First-principles data

Crystal  Symmetry  Functional  Result
Au$_{4}$Ag$_{3}$Al  P4/mmm  PET-OMat-S (machine-learned potential)  Voigt–Reuss–Hill shear modulus 21.47 GPa; aggregate Young's modulus Y (VRH) 60.47 GPa; stiffness matrix element C11 127.5 GPa; stiffness matrix element C12 96.11 GPa; stiffness matrix element C13 104.8 GPa; stiffness matrix element C33 121.1 GPa
AgHg$_{2}$BSe$_{4}$  I$\bar{4}$  PET-MAD-S 1.6 (machine-learned potential)  Voigt–Reuss–Hill shear modulus 19.71 GPa; aggregate Young's modulus Y (VRH) 53.21 GPa; stiffness matrix element C11 78.32 GPa; stiffness matrix element C12 49.91 GPa; stiffness matrix element C13 49.98 GPa; stiffness matrix element C33 76.35 GPa
LiYS$_{2}$  I4$_{1}$/amd  DFT-PBEsol  Voigt–Reuss–Hill shear modulus 38.61 GPa; aggregate Young's modulus Y (VRH) 95.20 GPa; stiffness matrix element C11 166.3 GPa; stiffness matrix element C12 31.28 GPa; stiffness matrix element C13 25.72 GPa; stiffness matrix element C33 75.08 GPa
VW$_{2}$CN$_{2}$  P$\bar{6}$m2  MACE-MPA-0 (machine-learned potential)  Voigt–Reuss–Hill shear modulus 135.4 GPa; aggregate Young's modulus Y (VRH) 358.2 GPa; stiffness matrix element C11 540.0 GPa; stiffness matrix element C12 246.3 GPa; stiffness matrix element C13 214.0 GPa; stiffness matrix element C33 614.7 GPa
Rb$_{2}$NiBr$_{4}$Cl$_{2}$  I4/mmm  MACE-MPA-0 (machine-learned potential)  Voigt–Reuss–Hill shear modulus 4.58 GPa; aggregate Young's modulus Y (VRH) 12.09 GPa; stiffness matrix element C11 15.14 GPa; stiffness matrix element C12 8.54 GPa; stiffness matrix element C13 8.69 GPa; stiffness matrix element C33 19.68 GPa
In3Ga2P5  I-4m2  PET-OMAD-S (machine-learned potential)  Voigt–Reuss–Hill shear modulus 34.55 GPa; aggregate Young's modulus Y (VRH) 88.95 GPa; stiffness matrix element C11 123.5 GPa; stiffness matrix element C12 30.61 GPa; stiffness matrix element C13 54.39 GPa; stiffness matrix element C33 101.9 GPa
ordered Cs$_{0.5}$Rb$_{0.5}$VN$_{2}$  F$\bar{4}$3m  DFT-HSE06  Voigt–Reuss–Hill shear modulus 48.35 GPa; aggregate Young's modulus Y (VRH) 127.9 GPa; stiffness matrix element C11 162.7 GPa; stiffness matrix element C12 98.40 GPa; stiffness matrix element C44 63.61 GPa; isotropic Poisson ratio (VRH) 0.322
Ag4TeSeS6  P1  PET-MAD-S 1.6 (machine-learned potential)  Voigt–Reuss–Hill shear modulus 11.00 GPa; aggregate Young's modulus Y (VRH) 29.40 GPa; maximum zone-centre phonon frequency ω$_{max}$ of the modelled cell 373.8 1/cm; ΔE$_{mix}$ vs. Cc Ag$_{2}$TeS$_{3}$ and Cc Ag$_{2}$SeS$_{3}$ 1.607 meV/atom; isotropic Poisson ratio (VRH) 0.336; v$_{L}$ (polycrystal) 3.011 km s⁻¹